[transition-state theory on HSE06-D3(BJ)//r²SCAN+rVV10] OH-terminated a-MoO3 (4.1 OH/nm²) as a model for molybdenum native oxide, reaction O-H* + Ru(EtCp)2 → O-Ru(EtCp)* + EtCpH (Ru(EtCp)2 = bis(ethylcyclopentadienyl)ruthenium) at a full inhibitor layer of 3-hexyne (bound by hexyne + H* → C6H11*; 2.7 per nm²), 1.46 nm² cell, gas at 10 Pa (remark: not checked against measurements; a higher saddle may lie on the way; a lower path may exist; from a constrained structure, not a true saddle; one patch of a glass that a learned potential made; with estimated vibrations): log k (base 10, k in s⁻¹) for the surface reaction from the adsorbed state at 250 °C = -15.4
[transition-state theory on rev-vdW-DF2//r²SCAN+rVV10] a-SiO2 slab with 4.1 surface OH per nm², reaction O-H* + HfCp(NMe2)3 → O-Hf(C5H5)(NMe2)2* + HNMe2 (HfCp(NMe2)3 = (cyclopentadienyl)tris(dimethylamido)hafnium) at a full inhibitor layer of CF3COOH (bound by CF3COOH + OH* → C2O2F3* + H2O; 3.4 per nm²), less one molecule per cell,, 1.45 nm² cell, gas at 10 Pa (remark: not checked against measurements; one patch of a glass that a learned potential made; the slab has a lower form; with estimated vibrations): log k (base 10, k in s⁻¹) for the surface reaction from the adsorbed state at 250 °C = 12.0, log10 of the reverse rate constant in s⁻¹ at 250 °C = 12.9, log10 of the reactive sticking coefficient at 250 °C = -1.9
[transition-state theory on optB88-vdW//r²SCAN+rVV10] bare TiN(100), reaction [C2F3O2]* + Mo(CO)6 → [C2F3O2]Mo(CO)5* + CO at a full inhibitor layer of CF3COOH (bound by CF3COOH → C2O2F3* + ½ H2; 5.6 per nm²), less one molecule per cell,, 1.78 nm² cell, gas at 10 Pa (remark: not checked against measurements; from a constrained structure, not a true saddle; with estimated vibrations): log k (base 10, k in s⁻¹) for the surface reaction from the adsorbed state at 250 °C = -37.5
[transition-state theory on r²SCAN+rVV10] bare Ru(0001), reaction Ru(C6H6)(chd) → Ru(chd)* + C6H6* (Ru(C6H6)(chd) = (benzene)(1,3-cyclohexadiene)ruthenium) at a full inhibitor layer of bis(dimethylamino)dimethylsilane (bound by SiMe2(NMe2)2 → SiC6H17N2* + ½ H2; 1.9 per nm²), 1.57 nm² cell, gas at 10 Pa (remark: not checked against measurements; from a constrained structure, not a true saddle; the inhibitors move aside, over an unknown barrier; the top may be a constrained point on the way into the layer; with estimated vibrations): log k (base 10, k in s⁻¹) for the surface reaction from the adsorbed state at 250 °C = -0.9
[transition-state theory on ωB97M-V//r²SCAN+rVV10] a-HfO2 slab with 6.7 surface OH per nm², reaction SiMe2(nOct)(NMe2) → SiMe2(nOct)* + NMe2* (SiMe2(nOct)(NMe2) = (dimethylamino)dimethyl(octyl)silane), 2.39 nm² cell, gas at 10 Pa (remark: r2SCAN+rVV10 missed its lab check on sticking probabilities; includes a rearrangement of the surface; one patch of a glass that a learned potential made; with estimated vibrations): log k (base 10, k in s⁻¹) for the surface reaction from the adsorbed state at 250 °C = -4.6
[transition-state theory on optB88-vdW//r²SCAN+rVV10] clean Cu(111) surface, reaction [C6H5S]* + Ru(tmm)(CO)3 → [C6H5S]Ru(tmm)(CO)2* + CO (Ru(tmm)(CO)3 = tricarbonyl(trimethylenemethane)ruthenium) at a full inhibitor layer of benzenethiol (bound by PhSH → C6H5S* + ½ H2; 5.4 per nm²), less one molecule per cell,, 1.48 nm² cell, gas at 10 Pa (remark: not checked against measurements; a lower path may exist; from a constrained structure, not a true saddle; with estimated vibrations): log k (base 10, k in s⁻¹) for the surface reaction from the adsorbed state at 250 °C = -33.0
[transition-state theory on optB88-vdW//r²SCAN+rVV10] clean W(110) surface, reaction SiH2(NEt2)2 → SiH2(NEt2)* + NEt2* (SiH2(NEt2)2 = bis(diethylamino)silane) at a full inhibitor layer of butanethiol (bound by BuSH → C4H9S* + ½ H2; 6.1 per nm²), less one molecule per cell,, 1.48 nm² cell, gas at 10 Pa (remark: not checked against measurements; from a constrained structure, not a true saddle; the inhibitors move aside, over an unknown barrier; the reference layer relaxed to a lower form; the top may be a constrained point on the way into the layer; with estimated vibrations): log k (base 10, k in s⁻¹) for the surface reaction from the adsorbed state at 250 °C = -22.1
[transition-state theory on optB88-vdW//r²SCAN+rVV10] Si(100) (2×1) reconstructed surface with every dimer atom capped by one H, reaction Ru(acac)2(CO)2 → Ru(acac)(CO)2* + acac* (opening one of the surface's Si-Si bonds; Ru(acac)2(CO)2 = bis(acetylacetonato)dicarbonylruthenium), 2.36 nm² cell, gas at 10 Pa (remark: r2SCAN+rVV10 missed its lab check on sticking probabilities; a higher saddle may lie on the way; a lower path may exist; the saddle may be that of another motion; with estimated vibrations): log k (base 10, k in s⁻¹) for the surface reaction from the adsorbed state at 250 °C = -2.0